Mg6Se2STe3 in P-62m by LDA -> electron effective mass m* 0.32 m₀
AlAsGa3P3 in R3m, neutral phosphorus monovacancy (site 3 of 3), 32-atom cell by PBE+D3(BJ) -> computed electronic gap between occupied and empty levels 0.000 eV